Calculated properties

wurtzite AlN with 25% B on the cation sublattice, the B atoms occupying only every other basal plane (relaxed lattice, Al<sub>36</sub>B<sub>12</sub>N<sub>48</sub> simulation cell) was studied in HSE06 (remark: the same calculation in r2SCAN+rVV10 missed its lab check), where its basal-plane high-frequency permittivity ε<sub>∞</sub>,11, 3 ∥ c equals 4.33 and its ε<sub>zz</sub>^∞ (z ∥ c) equals 4.42.

near-interfacial V_O defect with one N atom added, a-SiO<sub>2</sub> on a-InGaZnO<sub>4</sub> (depth in a-InGaZnO<sub>4</sub> = 6.4 Å, relative to interface 1) was studied in HSE06 (remark: one site in one model; the glass itself may hold the carrier; includes a wider rearrangement of the stack; an unsure charge correction; this method missed its lab check), where its trap energy E<sub>T</sub> − E<sub>V</sub> for the +4/-1 transition, with respect to the a-InGaZnO<sub>4</sub> valence band equals 2.20 eV.

Within r2SCAN+rVV10, the reaction Si-O + NH3 → Si-NH2 + H-O of one molecule with one Si-O bond in porous OSG low-k dielectric (SiCOH) with Si:CH3 = 3:2 (represented by Si<sub>27</sub>C<sub>18</sub>O<sub>45</sub>H<sub>54</sub>) (at the transition state for one 1.64 Å bond selected for low TS energy, attacked Si coordinated to 3 O and 1 C, leaving O to 2 Si at 131° to that bond) (remark: the glass is a bond-switching model) is found to have an imaginary-mode wavenumber with the rest of the host held rigid of 92 1/cm, a r(Si_attacked–O_leaving) of 2.49 Å, a distance between the attacked Si and the N of the molecule of 1.87 Å, a separation of the migrating hydrogen from the molecule-derived nitrogen of 1.05 Å and a distance between the leaving O and the transferred H of 1.72 Å.

Within PBE0-D3(BJ)//ωB97X-D3(BJ), the gas-phase dissociative ionization e⁻ + InBr3(SMe2) → InBr2(SMe2) + Br⁺ + 2 e⁻ (remark: not checked against measurements) is found to have a thermodynamic threshold energy at 0 K of 15.13 eV.

An F atom (bonded to Zn and In of the surface) of reacted HF (split into F (on In and Zn) and H (on O)) on bare a-InGaZnO<sub>4</sub> (0.86 nm⁻² coverage) was studied in r2SCAN ΔSCF on r2SCAN+rVV10 geometries (remark: its lab check passed, but had no case like this; one small patch, and a learned potential made the glass; other products may be lower), where its F 1s core-level binding energy (CLBE, from the surface's pre-adsorption vacuum level, aligned to one measured peak) equals 690.76 eV.

Within rev-vdW-DF2, substitutional point defect Nb_B in an unsupported h-BN monolayer (remark: the electrons may not be bound; such values missed their lab check) is found to have a (0/-1) defect level above the top of the valence band of 3.95 eV and a (0/-1) charge transition level relative to the vacuum level of -2.02 eV.

AlN (wurtzite), B content 16.7% and Y content 16.7% of cation sites (fully relaxed, single Al<sub>32</sub>B<sub>8</sub>Y<sub>8</sub>N<sub>48</sub> SQS) was studied in r²SCAN (remark: the same calculation in r2SCAN+rVV10 missed its lab check), where its basal-plane high-frequency permittivity ε<sub>∞</sub>,11, 3 ∥ c equals 4.90 and its ε<sub>zz</sub>^∞ (z ∥ c) equals 4.97.

Within r2SCAN ΔSCF on r2SCAN+rVV10 geometries, an F atom (in FN; bonded to N; accepting an H bond from O) of reacted NF3 (split into FNO (with O from the slab, with no bond to the surface) and 2 × F (on Si)) on SiO<sub>2</sub> (amorphous, dried, strained and exposed Si, free OH: 1.4/nm²) (0.69 nm⁻² coverage) (remark: not checked against measurements; one small patch, and a learned potential made the glass; the surface is metastable, as it has a lower form; other products may be lower; less sure, as electrons probably drifted into a level that the hole pulls down) is found to have a chemical shift ΔE<sub>b</sub> of the fluorine 1s binding energy relative to fluorine bonded to nitrogen in NF<sub>3</sub> vapour of -4.51 eV and a core-hole screening part of the F 1s CLS relative to F bonded to N in an isolated NF<sub>3</sub> molecule of -2.24 eV.

the electron-attachment-induced cleavage of vapor-phase CF<sub>3</sub>OCH<sub>3</sub> into neutral CH<sub>3</sub>OCF<sub>2</sub> and the atomic fluorine anion (parent molecule: methyl trifluoromethyl ether) was studied in CCSD(T)//ωB97X-D3(BJ) (remark: not checked against measurements), where its thermodynamic threshold energy at 0 K equals 2.13 eV.

Within PBEsol, Cu adatom (single) on Cu(111), top layer Cu_3Mg in composition (remark: not checked against measurements; the added element's arrangement is assumed) is found to have a hopping barrier along the easiest diffusion direction of 0.660 eV and an exchange diffusion barrier with a surface atom of 0.908 eV.

HfI4 adsorbed on a full inhibitor layer of butanethiol (bound by BuSH → C4H9S* + ½ H2; 5.7 per nm²) on Ru (0001), bare (in-plane cell area 1.57 nm²) was studied in rev-vdW-DF2//r2SCAN+rVV10 (remark: not checked against measurements), where its molecular E<sub>ads</sub>, negative for exothermic adsorption equals -0.40 eV.

the gas-phase dissociation FeH2(CO)4⁻ (rearranged) → FeH(CO)4 + H⁻ was studied in ωB97M-V//ωB97X-D3(BJ) (remark: not checked against measurements; far from the other functionals), where its fragmentation energy at 0 K equals 2.35 eV.

Within a collision-limit estimate on ωB97M(2)//PBE0-D3(BJ), the gas-phase reaction GaCl → Ga + Cl (remark: not checked against measurements) is found to have an upper limit of log10 k∞ (k∞ in s⁻¹) at 200 °C of -36.0, an upper limit of log10 k∞ (k∞ in s⁻¹) at 300 °C of -27.1 and an upper limit of log10 k∞ (k∞ in s⁻¹) at 400 °C of -20.9.

A pair made of an interstitial hydrogen atom and an interstitial hydrogen atom in aluminum nitride (ground-state configuration in each charge state) was studied in r²SCAN (remark: the pair may not be bound; not checked against measurements), where its lowest principal value of the elastic dipole tensor for q = -2, E<sub>F</sub> = E<sub>VBM</sub> (positive = expansive) equals 3.5 eV, its elastic dipole P<sub>mid</sub> (intermediate eigenvalue, positive for outward expansion of the crystal), charge -2, E<sub>F</sub> = VBM equals 14.9 eV and its largest principal value of the elastic dipole tensor in charge state -2 with the Fermi level at the VBM (positive for lattice expansion) equals 14.9 eV.

Within r2SCAN on HSE06 geometries, Al on Ga's site next to a vacancy of Ga in beta-Ga2O3 (space group C2/m) (charge -1, spin 1, on the Ga site with 4 O at a mean 1.84 Å and the Ga site with 4 O at a mean 1.84 Å, about C2h symmetry, nucleus: Ga with 4 O at 1.82 to 1.88 Å, 3.23 Å from the atom with the most spin, mean of 4 alike) (remark: the isotropic part lacks core polarization; in a test radical the isotropic part was over 25% off the all-electron value) is found to have a Fermi contact term for ⁶⁹Ga of -1.82 MHz and a dipolar hyperfine coupling T(⁶⁹Ga) (A∥ = A<sub>iso</sub> + 2T) of 0.20 MHz.

Within transition-state theory on rev-vdW-DF2//r2SCAN+rVV10, (dimethylamino)trimethylsilane adsorbed on chlorinated m-HfO<sub>2</sub>(-111) (2.3 terminal Cl/nm², 6.9 bridging Cl/nm²) (lateral cell area 1.31 nm², under 10 Pa of gas) (remark: not checked against measurements; includes the strain of a crowded layer) is found to have a lg θ<sub>eq</sub> for molecular adsorption at 250 °C, with no reactions considered of -9.6.